Simulation summary

hafnium orthosilicate (HfSiO4) in I41/amd, oxygen-site fluorine neighboring hafnium-site yttrium, charge -1, spin 1/2, about Cs symmetry, nucleus: F with 1 Si at 1.95 Å, 1 Hf at 2.34 Å and 1 Y at 2.34 Å, part of the defect, 1.95 Å from the atom with the most spin by PBEsol on HSE06 geometries (remark: this charge is never the stable one; in a test radical the isotropic part was over 25% off the all-electron value) → ¹⁹F isotropic hyperfine interaction A_iso -3.51 MHz, anisotropic hf coupling A_aniso of ¹⁹F (A∥ = A_iso + 2A_aniso) 1.85 MHz